1. SbAsF6 in Pm: PET-MAD-S 1.6+D3(BJ) (machine-learned potential) (remark: doubtful: it relaxed to a cell whose proportions differ from the given one's by over 8%; without LO-TO splitting) highest optical phonon frequency at Γ 649 cm-1